BaCd intermetallic (space group #221); r2SCAN+rVV10; magnetic moment per atom: 0.00 μ_B/atom
BaSrBiTaO6 (space group P21); HSE06; magnetic moment per atom: 0.00 μ_B/atom
Ta5GeB2 (space group I4/mcm); PBE; magnetic moment per atom: 0.00 μ_B/atom
potassium copper aluminum fluoride (K2CuAlF6) (space group #225); r2SCAN; magnetic moment per atom: 0.00 μ_B/atom
lithium nickel fluoride (Li2NiF4) (space group #65); r2SCAN+U (remark: the magnetic order is undecided); magnetic moment per atom: 0.00 μ_B/atom
YNi2ScO6 (space group R3); HSE06; magnetic moment per atom: 0.00 μ_B/atom
Na3BaSrN (space group P-3m1); r2SCAN; magnetic moment per atom: 0.00 μ_B/atom
YbOs2P2 (space group I4/mmm); r2SCAN; magnetic moment per atom: 0.00 μ_B/atom
hafnium niobium carbide (HfNb2C3) (space group #164); PBEsol; magnetic moment per atom: 0.00 μ_B/atom
CaClNSr (space group #160); r2SCAN; magnetic moment per atom: 0.00 μ_B/atom
PbHg2I3Cl3 (space group R3); r2SCAN+rVV10; magnetic moment per atom: 0.00 μ_B/atom
WC-type TaC (space group P-6m2); r2SCAN; magnetic moment per atom: 0.33 μ_B/atom
Cl7Cs3Ge2 (space group #139); r2SCAN+rVV10; magnetic moment per atom: 0.00 μ_B/atom
F4KOV (space group #14); r2SCAN+rVV10; magnetic moment per atom: 0.00 μ_B/atom
pilsenite (Bi4Te3) (space group #166); r2SCAN+rVV10; magnetic moment per atom: 0.00 μ_B/atom
tungsten ruthenium phosphide (WRuP) (space group #62); r2SCAN; magnetic moment per atom: 0.00 μ_B/atom
STe2Y (space group #63); r2SCAN+rVV10; magnetic moment per atom: 0.00 μ_B/atom
AuO3Sb (space group #12); r2SCAN+rVV10; magnetic moment per atom: 0.00 μ_B/atom
Be4AlAsSe4 (space group R3m); r2SCAN+rVV10; magnetic moment per atom: 0.00 μ_B/atom
calcium magnesium phosphide (Ca2MgP2) (space group #36); r2SCAN; magnetic moment per atom: 0.00 μ_B/atom
B2Ca2MgO6 (space group #166); r2SCAN; magnetic moment per atom: 0.00 μ_B/atom
tellurantimony (Sb2Te3); rev-vdW-DF2; magnetic moment per atom: 0.00 μ_B/atom
NaSbIF3 (space group P-1); r2SCAN; magnetic moment per atom: 0.00 μ_B/atom
PtSSb (space group #31); r2SCAN; magnetic moment per atom: 0.00 μ_B/atom